{"formula": "C15 TiCo2", "sg": "Fd-3m", "xc": "PBEsol", "remark": "without LO-TO splitting", "top optical phonon [cm⁻¹]": 393}
{"formula": "tetragonal PbGe₇", "sg": "I-42m", "xc": "PET-OMat-S (machine-learned potential)", "volume [Å³ per atom]": 26.1}
{"formula": "monoclinic MgPb₂SnTe₂S₂", "sg": "P2/m", "xc": "PET-OMat-S (machine-learned potential)", "volume [Å³ per atom]": 28.8}
{"formula": "Rb2NaCaF6", "sg": "Fm-3m", "case": "at 6 GPa", "xc": "HISS", "remark": "without LO-TO splitting", "top optical phonon [cm⁻¹]": 486}
{"formula": "CaAg4P2", "sg": "Cmmm", "case": "at 10 GPa", "xc": "HSE06", "remark": "without LO-TO splitting", "top optical phonon [cm⁻¹]": 494}
{"formula": "K4GaI5", "sg": "I4", "case": "on the lattice of Rb4GaI5", "xc": "PBEsol", "remark": "without LO-TO splitting", "top optical phonon [cm⁻¹]": 100}
{"formula": "tetragonal HfZrV₂Ge₂", "sg": "P4mm", "xc": "HSE06", "calculated band gap [eV]": 0.00}
{"formula": "trigonal MgBeSbH", "sg": "P3m1", "xc": "PBEsol", "bulk modulus [GPa]": 59}